Calculated properties

compound & system & method & remark & result \\
\hline
freestanding (100)-oriented film of rocksalt ZnO (Fm-3m, 12 cation layers thick) & bare & r²SCAN+rVV10 & not checked against measurements & effective co-ordination number of cation layer 1, counting inwards from each face and averaging the two 5.0; effective co-ordination number of cation layer 2, counting inwards from each face and averaging the two 6.0; effective co-ordination number of cation layer 3, counting inwards from each face and averaging the two 6.0; effective co-ordination number of cation layer 4, counting inwards from each face and averaging the two 6.0; effective co-ordination number of cation layer 5, counting inwards from each face and averaging the two 6.0; effective co-ordination number of cation layer 6, counting inwards from each face and averaging the two 6.0 \\
free-standing ZrO₂ slab (parent phase: tetragonal P42/nmc, orientation: (112), cation layers: 8) & indexed on a 3.6 × 3.6 × 5.2 Å cell, 1×2 cell, bare & r²SCAN+rVV10 & not checked against measurements; it may have no barrier to the lower form; only metastable & effective coordination number (ECN) in cation layer 1, counting from the face with higher E_vac 5.1; effective coordination number (ECN) in cation layer 2, counting from the face with higher E_vac 5.9; effective coordination number (ECN) in cation layer 3, counting from the face with higher E_vac 6.7; effective coordination number (ECN) in cation layer 4, counting from the face with higher E_vac 6.8; effective coordination number (ECN) in cation layer 5, counting from the face with higher E_vac 6.5; effective coordination number (ECN) in cation layer 6, counting from the face with higher E_vac 6.8 \\
a free-standing (111) film of 5 cation layers cut from polar orthorhombic (Pca21) HfO2 & polar axis c, with 6 H2O taken up on each face per 45 Å² cell & r²SCAN+rVV10 & not checked against measurements & effective co-ordination number of cation layer 1, counting inwards from the face with positive bound polarisation charge 6.5; effective co-ordination number of cation layer 2, counting inwards from the face with positive bound polarisation charge 6.5; effective co-ordination number of cation layer 3, counting inwards from the face with positive bound polarisation charge 6.6; effective co-ordination number of cation layer 4, counting inwards from the face with positive bound polarisation charge 6.6; effective co-ordination number of cation layer 5, counting inwards from the face with positive bound polarisation charge 6.7 \\
free-standing Hf₀.₅Zr₀.₅O₂ slab (parent phase: tetragonal P42/nmc, orientation: (001), cation layers: 6) & indexed on a 3.6 × 3.6 × 5.2 Å cell, Hf and Zr in alternate planes, 2×1 cell, bare & r²SCAN+rVV10 & not checked against measurements; it may have no barrier to the lower form; only metastable & effective co-ordination number of cation layer 1, counting inwards from each face and averaging the two 4.7; effective co-ordination number of cation layer 2, counting inwards from each face and averaging the two 5.8; effective co-ordination number of cation layer 3, counting inwards from each face and averaging the two 6.3 \\
free-standing α-Al₂O₃(112̄0) thin film (corundum, R3̄c, 3 cation layers) & indexed on a 4.8 × 4.8 × 13.0 Å cell, bare & r²SCAN+rVV10 & not checked against measurements; it may have no barrier to the lower form; only metastable & effective co-ordination number of cation layer 1, counting inwards from each face and averaging the two 4.5; effective co-ordination number of cation layer 2, counting inwards from each face and averaging the two 5.6 \\
isolated slab of 7 cation layers cleaved from bulk rutile TiO₂ (P42/mnm) along the (001) plane & bare & r²SCAN+rVV10 & not checked against measurements & effective co-ordination number of cation layer 1, counting inwards from each face and averaging the two 3.9; effective co-ordination number of cation layer 2, counting inwards from each face and averaging the two 5.3; effective co-ordination number of cation layer 3, counting inwards from each face and averaging the two 5.4; effective co-ordination number of cation layer 4, counting inwards from each face and averaging the two 5.3 \\
isolated slab of 6 cation layers cleaved from bulk rutile SnO₂ (P42/mnm) along the (101) plane & with 1 × (O replaced by NH) on each face per 27 Å² cell & r²SCAN+rVV10 & not checked against measurements & effective co-ordination number of cation layer 1, counting inwards from each face and averaging the two 4.9; effective co-ordination number of cation layer 2, counting inwards from each face and averaging the two 6.0; effective co-ordination number of cation layer 3, counting inwards from each face and averaging the two 6.0 \\